amorphous InGaZnO4 of low density (5.24 g/cm³), O atom (bonded to 1 In and 2 Zn at 1.87 to 2.02 Å), defect-free, quenched sample 7 by LAK on r2SCAN geometries (remark: such values missed their lab check; a learned potential made the glass) -> quadrupole coupling C_Q of ¹⁷O 4.34 MHz